DFT results

## wurtzite gallium(III) nitride (space group P6_3mc, No. 186), Ga-site Sb (Sb_Ga), charge +1, spin 1/2, about C3v symmetry, nucleus: N with 3 Ga at 1.97 Å and 1 Sb at 2.07 Å, 3.44 Å from the atom with the most spin, mean of 3 alike
r²SCAN on HSE06 geometries results
remark: in a test radical the isotropic part was over 25% off the all-electron value
isotropic ¹⁴N hyperfine coupling a: 67.8 MHz
axial ¹⁴N hyperfine coupling b (A∥ = a + 2b): 6.80 MHz